Calculated properties

r2SCAN+rVV10 predicts that a Cl atom (bonded to 2 Al of the surface) of reacted Si2Cl6 (split into Cl4Si2 (on Al and N) and 2 × Cl (on Al)) on bare AlN(10-10) surface (1.08 nm⁻² coverage) (remark: other products may be lower) has a shortest bond length Cl-Al (to the surface) of 2.41 Å, a longest bond length Cl-Al (to the surface) of 2.45 Å and a height above the adsorbate-free surface's top heavy atom of 1.9 Å.